Computed values

Within r2SCAN ΔSCF, an O atom (of a hydroxyl; neighbours Ga at 1.91 Å (which has 5 O), Zn at 1.97 Å (3 O); H at 0.970 Å; 0.97 Å from the defect) at interstitial H (charge -1; as a hydroxyl; nearest metals Ga at 2.4 Å, Zn at 2.4 Å, Zn at 2.7 Å, Zn at 3.1 Å and Zn at 3.2 Å) in amorphous oxide of Ga and Zn in the atomic ratio 1:1 (remark: a learned potential made the glass; metals trap two of the electrons, and in HSE06 such forms are almost never as stable as charge +1; includes a lasting rearrangement of the glass; without the cell's charged background, about 0.2 eV higher per unit of positive charge) is found to have an O 1s core-level binding energy shift relative to the O average in the defect-free film of 1.19 eV.

Within r2SCAN+rVV10 with HSE06 band edges, interstitial Cl in alpha-GeTe (space group R3m) (remark: a lower state may be missing; this method missed its lab check) is found to have a highest stable charge state of 0.00 e.

An O atom (neighbours Ga at 1.86 Å (which has 5 O), Ga at 1.89 Å (6 O), In at 2.12 Å (5 O); 3.18 Å from the defect) at an O vacancy (charge +1; the missing O was bonded to 1 In and 2 Ga; nearest metals Ga at 2.0 Å, In at 2.1 Å, Ga at 2.6 Å, Ga at 2.9 Å and In at 3.6 Å) in amorphous oxide of In and Ga in the atomic ratio 2:1 was studied in HSE06 on r2SCAN geometries (remark: not checked against measurements; a learned potential made the glass; the structure isn't a minimum in HSE06; it may ionize in a larger cell; this form is never the stable one in HSE06), where its ¹⁷O isotropic hyperfine coupling constant equals -69.8 MHz, its principal ¹⁷O hyperfine coupling constant of smallest magnitude equals -60.4 MHz, its intermediate-magnitude ¹⁷O A-tensor principal component equals -60.6 MHz and its ¹⁷O hyperfine tensor eigenvalue of greatest magnitude equals -88.5 MHz.

the GeHI + H channel of gas-phase GeH$_2$I dissociation was studied in B2GP-PLYP-D3(BJ)//ωB97X-D3(BJ) (remark: not checked against measurements), where its bond strength (BDE, 0 K) equals 1.89 eV.

Within RPBE//rev-vdW-DF2, the CH$_3$CHCH$_3$ adsorbate on (021)-oriented C49 TiSi$_2$ terminated by its Si plane (lattice constants a < c < b) (remark: the same calculation in rev-vdW-DF2 missed its lab check) is found to have a reaction energy of formation from gaseous CH$_4$ and gaseous H$_2$ of 2.18 eV.

An O atom (bonded to 4 Zn; 3.40 Å from the defect) at an O vacancy holding one H (charge +1; as H on metal; the missing O was bonded to 2 In and 2 Zn; nearest metals Zn at 1.8 Å, In at 2.1 Å, In at 2.5 Å, Zn at 2.6 Å and In at 3.1 Å) in amorphous 3:1:2 indium-gallium-zinc oxide was studied in r2SCAN meta-GGA (remark: not checked against measurements; a learned potential made the glass; without the cell's charged background, about 0.2 eV higher per unit of positive charge; with the core hole its sign may differ), where its initial-state O 1s core-level shift (CLS) from the mean O binding energy in the defect-free film equals 0.34 eV and its initial-state ΔBE(O 1s) vs. the same atom without the defect equals -0.08 eV.

The reaction ZnI* + F* + SiI4(g) → ZnI2* + SiFI3(g) at a top Zn atom (originally bonded to 5 F) on ZnF$_2$ (110) surface (periodic surface cell, 1.65 nm² in area) was studied in HSE06-D3(BJ)//r2SCAN+rVV10 (remark: not checked against measurements; a state may be metastable), where its ΔE of ligand uptake equals -0.70 eV.

Within LC-ωPBE-D3(BJ)/SMD//B3LYP-D4, the formation of H$_2$O and GeH$_2$Cl(GeH$_3$) from HCl and GeH$_2$(OH)(GeH$_3$) in aqueous solution (1 M in pure H2O, no dissociation, no explicit solvent waters) (remark: checked against only a few measurements) is found to have a Gibbs free energy change for the reaction at 25 °C of -51.6 kJ mol⁻¹.

initially bare MgO(100), after adsorbing 8.5 HF per nm² (1.41 nm² cell) was studied in r2SCAN+rVV10 (remark: a rebuilt layer, which a real surface needn't reach), where its pre-modification mean Bader charge of surface O that becomes bonded to 1 added H equals -1.74 e, its q_O from Bader analysis, averaged over surface O with 1 bonded added H, after modification equals -1.48 e, its mean O–Mg back-bond length before modification, for back bonds that stay intact, surface O bonded to 1 of the added H equals 2.102 Å and its mean O–Mg back-bond length after modification, intact back bonds of surface O bonded to 1 added H equals 2.090 Å.

Within HSE06 on r2SCAN geometries, an O atom (bonded to 2 Ga and 1 Zn; 3.49 Å from the defect) at an O vacancy holding one H (charge +1; as H on metal; the missing O was bonded to 2 In and 2 Zn; nearest metals Zn at 1.8 Å, Zn at 1.9 Å, In at 2.2 Å, In at 2.6 Å and Ga at 3.4 Å) in amorphous 2:1:2 indium-gallium-zinc oxide (remark: such values missed their lab check; a learned potential made the glass) is found to have a C_Q(¹⁷O) of 3.91 MHz.

Within r2SCAN+rVV10 on rev-vdW-DF2 geometries, an ordered monolayer of the carboxylic acid C13H26O2 (R-COOH → RCOO* + ½ H2, R = dodecyl) on bare (111)-oriented silver surface (3.97 molecules/nm², 2 per cell) (remark: not checked against measurements) is found to have a SAM formation energy per molecule vs the unfunctionalized surface and gas-phase precursor (negative if exothermic) of -1.39 eV and a WF of the uncoated surface of 4.55 eV.

the gas-phase dissociative ionization e⁻ + Rh(OAc)2 → Rh(OAc) + OAc⁺ (rearranged) + 2 e⁻ was studied in B2GP-PLYP-D3(BJ)//ωB97X-D3(BJ) (remark: not checked against measurements), where its E$_{th}$ (thermochemical, 0 K) equals 11.59 eV.

the reaction Ti(N(CH3)2)(Cp)* → Ti(Cp)* + N(CH3)2* on N/Ti-terminated TiN(100) was studied in r2SCAN+rVV10//rev-vdW-DF2 (remark: this method puts whole depositions too far uphill), where its reaction energy E$_{rxn}$, non-interacting separate adsorbates equals 1.46 eV.

An O atom (bonded to 3 In and 1 Zn; 2.80 Å from the defect) at interstitial H (charge -1; as H on metal; nearest metals Zn at 1.8 Å, In at 2.0 Å, In at 2.1 Å, Zn at 3.2 Å and In at 3.3 Å) in amorphous In-Ga-Zn oxide (In:Ga:Zn = 10:1:1) was studied in LAK on r2SCAN geometries (remark: such values missed their lab check; a learned potential made the glass; usually not the lowest form at this charge), where its C_Q(¹⁷O) equals 2.26 MHz.

a freestanding (-101)-oriented monoclinic HfO$_2$ (P21/c) thin film with a thickness of 8 cation layers (O → 2 F substitution, 1 per 35 Å² on each side) was studied in LDA on r2SCAN+rVV10 geometries (remark: not checked against measurements), where its surface energy (mean of both faces, relative to the crystal and free HF and H2O at 0 K) equals 0.43 J/m², its excess energy over the bulk monoclinic (P21/c) polymorph and free HF and H$_2$O molecules at 0 K equals 117.2 meV per cation, its ΔE per O → 2 F exchange vs. the bare slab (HF in, H$_2$O out, negative if favorable) equals -2.772 eV and its magnitude of the vacuum potential step across the slab equals 0.00 eV.

The nearest metal to an H on metal at an O vacancy holding one H (charge -1; with two electrons trapped on metals) in amorphous 2:1:3 indium-gallium-zinc oxide was studied in LAK on r2SCAN geometries (remark: such values missed their lab check; a learned potential made the glass; some sites may ionize in a larger cell; some sites include a lasting rearrangement of the glass; most sites are probably less stable than at charge +1), where its magnitude of the ⁶⁷Zn quadrupole coupling constant C_Q, averaged over 5 sites where the metal is Zn equals 27.8 MHz, its 5-site minimum of the magnitude of C_Q = eQV_zz/h for Zn-67 where the atom in question is Zn equals 23.0 MHz, its 5-site maximum of the magnitude of C_Q = eQV_zz/h for Zn-67 where the atom in question is Zn equals 38.5 MHz and its standard deviation (1σ) of the magnitude of the ⁶⁷Zn quadrupolar coupling constant C_Q over 5 Zn sites equals 6.2 MHz.

Within r2SCAN with semicore states, an O atom (bonded to 1 In and 2 Ga at 1.82 to 2.10 Å) (the higher in coupling of 2 such) in low-density a-InGaZnO$_4$ (ρ = 4.75 g/cm³) (sample 4, generated by quenching, no defect introduced) (remark: such values missed their lab check; a learned potential made the glass) is found to have a C_Q(¹⁷O) of 5.47 MHz.

Within B3LYP-D4/C-PCM, the transition state in the aqueous oxidation of the Ge-H bond of GeH(GeH3)2-H (a cluster model of germanium) by HO2⁻ (1 further explicit water, etchant at 1 mol/L, one-step oxidation; at this point: Ge-O forms, H-O forms, Ge-H breaks and O-O breaks) is found to have a d(Ge–H) for the bond to the leaving group of 1.644 Å, an absolute value of the imaginary frequency of 771 cm^-1, a Ge···O distance for the bond being formed of 2.727 Å and a bond angle between the attacking and departing groups of 21 deg.

Within RPBE//rev-vdW-DF2, the reaction CCHCHCHC* → CHCHC* + CHC* on Al-terminated γ-TiAl(110) (remark: a much lower path may exist) is found to have an E$_{TS}$ − E$_{IS}$, with the adsorbed reactant as initial state of 1.52 eV.

Within ωB97M-V//ωB97X-D3(BJ), the gas-phase ion-pair formation e⁻ + ZrH(NHMe)3 → Zr(NHMe)3⁺ + H⁻ + e⁻ (remark: not checked against measurements) is found to have an E$_{th}$ (thermochemical, 0 K) of 7.81 eV.

Within rev-vdW-DF2//r2SCAN+rVV10, the reaction H* + H* → H2(g) (recombinative desorption) at two top atoms that surface each other across a trough (Si-H and Ge-H) on hydrogen-covered silicon (110) surface (slab model with a 1.25 nm² lateral cell) (remark: not checked against measurements) is found to have a ΔE to the non-interacting products (reaction energy) of 1.91 eV, a reaction energy to the adsorbed products, before desorption of 1.88 eV and an energy cost of desorbing the gaseous product from the surface of 0.03 eV.

Within LDA on r2SCAN+rVV10 geometries, a short-circuited RuAl(001)/Al$_{0.67}$Sc$_{0.33}$N(0001)/RuAl(001) capacitor with a wurtzite film and Al-terminated electrodes (monodomain layer 8 cation planes thick, lower-fraction cation ordered into zigzag chains, abrupt junctions, RuAl (CsCl prototype) strained to be commensurate with the layer) (remark: the same calculation in r2SCAN+rVV10 missed its lab check; the electrode is strained by up to 5.5%; includes any change in the interface's bonding) is found to have a Φ$_n$(P away from electrode) − Φ$_n$(P toward electrode) of -0.08 eV.

A substrate-free layer, 2.27 nm thick, parallel to the (111) plane of Cu (space group Fm-3m, #225) (11 ML thick) was studied in r2SCAN meta-GGA, where its relaxed interlayer spacing d_1,2 (layers numbered from the top) equals 2.050 Å, its relaxed interlayer spacing d_2,3 (layers numbered from the top) equals 2.059 Å and its relaxed interlayer spacing d_3,4 (layers numbered from the top) equals 2.064 Å.

Within a collision-limit estimate on ωB97M-V//PBE0-D3(BJ), the gas-phase reaction BiMe2(nPr) → BiMe2 + nPr (remark: not checked against measurements) is found to have a log10 of an upper bound on the high-pressure rate constant in s⁻¹ at 200 °C of -2.7, a log10 of an upper bound on the high-pressure rate constant in s⁻¹ at 300 °C of 1.2 and a log10 of an upper bound on the high-pressure rate constant in s⁻¹ at 400 °C of 3.9.

charge-compensated Sr-doped tetragonal Hf$_{0.5}$Zr$_{0.5}$O$_2$ (P42/nmc) with Sr on 6.25% of cation sites and vacancies on 3.12% of O sites (-2% biaxial strain relative to the polar phase's (001) plane, lowest-energy orientation for this phase, one Hf$_{15}$Zr$_{15}$Sr$_2$O$_{62}$ SQS cell) was studied in r2SCAN meta-GGA (remark: the same calculation in r2SCAN+rVV10 missed its lab check; the tetragonal cell is distorted, and is tetragonal only on average), where its mean static k value at fixed strain equals 30.2, its out-of-plane static permittivity at constant strain, with the four-fold axis perpendicular to the film equals 27.4, its smallest principal component of the clamped static dielectric tensor equals 24.3, its median principal value of the static relative permittivity tensor, constant strain equals 29.3 and its highest principal static k value at fixed strain equals 36.9.

wurtzite ZnO with Li on 4.17% of the cation sites and B on 4.17% of the cation sites (stress-free, one quasi-random Zn44Li2B2O48 cell) was studied in HSE06 hybrid DFT (remark: not checked against measurements), where its static dielectric constant perpendicular to c at fixed strain equals 8.60 and its static dielectric constant along c at fixed strain equals 9.27.

Within harmonic transition-state theory on r2SCAN+rVV10//rev-vdW-DF2, the reaction AlH(EtCp)* → AlH* + (EtCp)* on Al/Co-terminated CoAl(110) (remark: the same calculation in rev-vdW-DF2 missed its lab check on barriers; the energy of spin polarization is rev-vdW-DF2's; no saddle, and the path may rise further; the slab's lower magnetic state isn't used) is found to have a decadic logarithm of the forward rate coefficient in s⁻¹ at 200 °C of 3.5, a decadic logarithm of the forward rate coefficient in s⁻¹ at 300 °C of 5.2, a decadic logarithm of the forward rate coefficient in s⁻¹ at 400 °C of 6.4 and a log10 of the reverse rate coefficient in s⁻¹ per surface site at 300 °C, for unit coverages of the reacting species of 5.9.

An O atom (in C8H10O2Ru; bonded to C, and to W of the surface) of reacted tricarbonyl(2,3-dimethylbutadiene)ruthenium (split into C8H10O2Ru (on W) and CO (on W)) on bare W(110) (coverage 0.88 per nm²) was studied in PBEsol ΔSCF on r2SCAN+rVV10 geometries (remark: its lab check passed, but had no case like this; other products may be lower), where its O 1s core-level binding energy relative to E$_F$ (calibrated against one experimental peak) equals 530.99 eV.

Within rev-vdW-DF2//r2SCAN+rVV10, the removal of one surface atom as PCl3(g) on initially clean InP(110) after adsorption of 12.2 Cl atoms per nm² (periodic surface cell, 1.47 nm² in area) (remark: not checked against measurements; a rebuilt layer, which a real surface needn't reach; an upper bound) is found to have a lowest removal energy found among the sites, with any ligands supplied by the surface of 1.59 eV.

Within a collision-limit estimate on ωB97M(2)//PBE0-D3(BJ), the gas-phase reaction ZnMeF → ZnF + Me (remark: not checked against measurements) is found to have a log10 of an upper bound on the high-pressure rate constant in s⁻¹ at 200 °C of -17.9, a log10 of an upper bound on the high-pressure rate constant in s⁻¹ at 300 °C of -11.7 and a log10 of an upper bound on the high-pressure rate constant in s⁻¹ at 400 °C of -7.3.

SiCl$_3$⁻ formation from gaseous Si$_3$Cl$_8$ by electron-induced ion-pair dissociation, leaving Si(SiCl$_3$)Cl$_2$⁺ (parent molecule: octachlorotrisilane) was studied in r2SCAN-D4//ωB97X-D3(BJ) (remark: not checked against measurements), where its E$_{th}$ (thermochemical, 0 K) equals 7.87 eV.

An O atom (bonded to 4 In; 3.14 Å from the defect) at an O vacancy (charge 0; the missing O was bonded to 3 In; nearest metals In at 1.9 Å, In at 2.4 Å, In at 3.1 Å, In at 3.7 Å and In at 3.8 Å) in a-In$_2$O$_3$ was studied in LAK on r2SCAN geometries (remark: such values missed their lab check; a learned potential made the glass; the structure isn't a minimum in HSE06; it may ionize in a larger cell; includes a lasting rearrangement of the glass), where its C_Q(¹⁷O) equals -1.78 MHz.